First-principles data

Formula; Symmetry; System; Functional; Substitutional energy [eV]
WTiSi2; P-6m2; Hf incorporated on the W sublattice (Hf_{W}), 1 of 9 replaced; PET-OMat-S (machine-learned potential); -0.61
PdNiGeSi; Pm; Bi incorporated on the Ge sublattice (Bi_{Ge}) (next to 2 Ge, 2 Ni and 4 Pd), 1 of 8 replaced; PBEsol; 1.52
W2MoReSe8; Pmm2; Cl incorporated on the Se sublattice (Cl_{Se}) (site 1 of 4), 1 of 16 replaced; r2SCAN+D3(BJ); 0.94
cubic Laves phase NbCr2; -; Mn incorporated on the Cr sublattice (Mn_{Cr}), 1 of 16 replaced; r²SCAN; 0.03